First-principles data

HSE06 predicts that a pair made of a substitutional tungsten impurity at the indium site and a missing indium atom in IGZO (P2/m) (Ga and Zn ordered in rows, charge -1, spin 1/2, on the In site with 6 O at a mean 2.19 Å and the In site with 6 O at a mean 2.19 Å, about C1 symmetry, nucleus: Zn with 4 O at 1.96 to 2.03 Å, 3.58 Å from the atom with the most spin) (remark: sensitive to the k-mesh; the isotropic part lacks core polarization) has a zinc-67 hyperfine interaction along the principal axis of weakest coupling of 4.73 MHz, a zinc-67 hyperfine interaction along the principal axis of intermediate coupling strength of 4.75 MHz and a ⁶⁷Zn HFC tensor eigenvalue of greatest magnitude of 5.65 MHz.
HSE06 gives Ag on Zn's site next to a vacancy of O in wurtzite ZnO (P63mc) (charge +2, spin 1/2, about Cs symmetry, nucleus: Zn with 4 O at 1.95 to 2.00 Å, 3.07 Å from the atom with the most spin, mean of 2 alike) (remark: the isotropic part lacks core polarization) a zinc-67 hyperfine interaction along the principal axis of weakest coupling of -4.33 MHz, a zinc-67 hyperfine interaction along the principal axis of intermediate coupling strength of -6.64 MHz and a ⁶⁷Zn HFC tensor eigenvalue of greatest magnitude of -7.09 MHz.